Computed values

Sn2AgLa8 (space group C2/m, monoclinic) by r²SCAN => formation energy -0.42 eV per atom
Ba3Si2GeO9 (space group R-3m, rhombohedral) by GGA-PBEsol => formation energy -2.69 eV per atom
InSc2N (space group P63/mmc, hexagonal) by HSE (remark: doubtful: it includes the strain energy of another functional's geometry) => formation energy -1.29 eV per atom
Cd4SSe2Te (space group Amm2, orthorhombic) by GGA-PBEsol => formation energy -0.51 eV per atom
AgAuMn (space group I4mm, tetragonal) by HSE (remark: doubtful: it includes the strain energy of another functional's geometry) => formation energy -0.21 eV per atom
AlWTi2 (space group P4/mmm, tetragonal) by r²SCAN+rVV10 => formation energy -0.30 eV per atom
Ga2CaSr2P4 (space group P1, triclinic) by HSE => formation energy -0.98 eV per atom
Ta4ZrC3 (space group P63/mmc, hexagonal) by r²SCAN => formation energy -0.60 eV per atom
AlNbTiN (space group P-6m2, hexagonal) by GAM (remark: doubtful: it includes the strain energy of another functional's geometry) => formation energy -0.63 eV per atom
U2O2Cl5 (space group Cmmm, orthorhombic) by rMS-RPBEl => formation energy -1.99 eV per atom [lab value: U2O2Cl5 (phase not stated): formation enthalpy = -2197.4 kJ/mol (single crystal, 298 K)]
Ir2Nb5Zr (space group P-4m2, tetragonal) by LDA (remark: doubtful: it includes the strain energy of another functional's geometry) => formation energy -0.41 eV per atom
CSi7 (space group C2/m, monoclinic) by HSE (remark: doubtful: it includes the strain energy of another functional's geometry) => formation energy 1.00 eV per atom